Simulation summary

Formula  Space group  Theory  Remark  Energy of mixing from CdSe and CdS in the F-43m structure [meV/atom]
Cd2SeS  P-4m2  PBE0  doubtful: it includes the strain energy of another functional's geometry  6.006